Simulation summary

Task: estimate the PBE result for NdIr2B2 (space group Fddd).
Answer: density 12.03 g/cm³ and states at Fermi level 0.44 per eV per atom

Task: estimate the r²SCAN+D4 result for α-P4S4.
Answer: formation energy -0.16 eV/atom
Experimentally, P4S4 (phase not stated) has a formation enthalpy of -170.5 kJ/mol (298 K).

Task: estimate the PBE result for Eu3W2N7 (space group I4/mmm).
Answer: density 9.52 g/cm³, energy above competing phases 17 meV/atom, cohesive energy 5.72 eV/atom and states at Fermi level 0.90 per eV per atom

Task: estimate the HSE06 result for tetragonal SrSnO3 (space group I4/mcm).
Answer: calculated band gap 3.54 eV
Experimentally, SrSnO3 (Pnma) has an optical gap of 3.88 eV (298 K, direct allowed transition, undoped, UV-visible absorption).

Task: estimate the r²SCANh result for RbLuO2 (space group P63/mmc).
Answer: formation energy -2.96 eV/atom

Task: estimate the r²SCAN result for LiNi3H4 (space group Pm-3n).
Answer: formation energy -0.06 eV/atom

Q: What does PBE give for Cs4RbMnS4 (space group I222)?
A: The largest atomic moment is 3.28 μB, the magnetisation is 0.00 T and the lead of parallel spins over the best other order is -2.7 meV per magnetic atom.

Task: estimate the r²SCAN result for Cr(SO4)(OH) (space group C2/c).
Answer: largest atomic moment 2.39 μB, magnetisation 0.00 T and lead of parallel spins over the best other order -19 meV per magnetic atom

Q: What does r²SCAN give for Li7Ti2Ag6 (space group P-3m1)?
A: The formation energy is -0.05 eV/atom.

Q: What does r²SCAN+rVV10 give for Rb2TlBiS3 (space group P-1)?
A: The calculated band gap is 2.01 eV.

Q: What does HSE06 give for LiAlSiTe4 (space group I-4)?
A: The calculated least direct gap is 2.63 eV.

Q: What does optB86b-vdW give for Li2Pd (space group Fm-3m)?
A: The magnetic moment is 0.00 μB/atom.

Task: estimate the r²SCAN result for Pd6PtHg2Tl (space group Cmmm).
Answer: volume 16.6 Å³/atom

Task: estimate the HSE06 result for ScAsO4 (space group I41/a).
Answer: calculated band gap 5.59 eV

Q: What does PBE give for K3AlSb2 (space group Ibam)?
A: The volume is 38.8 Å³/atom.

Q: What does r²SCAN+U give for MgNiTiO4 (space group Imma)?
A: The formation energy is -2.57 eV/atom.

Q: What does r²SCAN give for NbAuAl (space group P63/mmc)?
A: The magnetic moment is 0.00 μB/atom.

Task: estimate the r²SCAN result for Y2Ga3Ge (space group Pmm2).
Answer: volume 20.6 Å³/atom

Q: What does r²SCAN give for LuMnNi4 (space group P63mc)?
A: The largest atomic moment is 4.06 μB, the magnetisation is 0.85 T, the size of the spin polarisation at Fermi level is 56 % and the lead of parallel spins over the best other order is 30 meV per magnetic atom.

Task: estimate the r²SCAN+U result for SrLaCoMnO6 (space group Cm).
Answer: volume 11.5 Å³/atom

Q: What does r²SCAN+rVV10 give for RbCuO2 (space group Cmcm)?
A: The shear modulus is 16 GPa and the Young's modulus is 43 GPa.

Q: What does HSEsol give for Sn5S2I6 (space group C2/m)?
A: The calculated least direct gap is 1.80 eV, the calculated band gap with spin-orbit coupling is 1.65 eV, the density is 5.43 g/cm³ and the energy above competing phases is 0 meV/atom.

Task: estimate the PBE result for NbIr2B2 (space group Cc) (no spin).
Answer: formation energy -0.50 eV/atom

Task: estimate the r²SCAN result for CoBe5 (space group P-3m1).
Answer: largest atomic moment 1.03 μB, magnetisation 0.21 T, size of the spin polarisation at Fermi level 47 % and lead of parallel spins over the best other order 3 meV per magnetic atom